DFT results

Task: estimate the PBEsol on HSE06 geometries result for a Zr_Al-Zr_Al pair in alpha-Al2O3 (charge +1, spin 1/2, about D3 symmetry, nucleus: Al with 6 O at 1.84 to 1.97 Å, 3.27 Å from the atom with the most spin, mean of 6 alike).
Answer: quadrupole coupling eQVzz/h of ²⁷Al 2.28 MHz and net spin on the atom (in its Voronoi cell) 0.000 electrons